Calculated properties

bare amorphous InGaZnO4, surface Zn atom (bonded to 3 O; 1.7 Å below the adsorbate-free surface's top heavy atom) beside intact adsorbed SiMe3(NHSiMe3), coverage 0.86 per nm² / r²SCAN+rVV10 (remark: one small patch, and a learned potential made the glass; a bond of the surface opens) / minimum Zn–O bond length 1.83 Å / longest Zn–O bond length 1.98 Å
amorphous SiO2 with 4.1 OH per nm², tetrakis(dimethylamido)hafnium adsorbed on a full inhibitor layer of butyl(dimethylamino)dimethylsilane (bound by SiMe2(nBu)(NMe2) + H* → SiC6H15* + C2H7N; 2.1 per nm²), 1.45 nm² cell, gas at 10 Pa / transition-state theory on rev-vdW-DF2//r²SCAN+rVV10 (remark: not checked against measurements; one patch of a glass that a learned potential made; the slab has a lower form; with estimated vibrations) / log10 of the equilibrium fractional coverage of the molecular (non-dissociated) precursor state at 250 °C, ignoring its reactions -8.4